Simulation summary

Within GGA-PBEsol, the point defect Cl_Te in a sheet of TiSTe (site fraction 1/12) is found to have an a-axis lattice constant of 3.512 Å, an out-of-plane distance between the outermost atoms of 3.159 Å, a ⟨d_NN⟩ (dopant site, 3-fold coordination) of 2.522 Å and a per-atom area change ΔA/A_0 of -1.085 %.
The point defect P_C in α-Nb2C (Pnma, #62) (site fraction 1/8) was studied in PET-MAD-S 1.6 (machine-learned potential), where its energy of substitution equals 0.5 eV.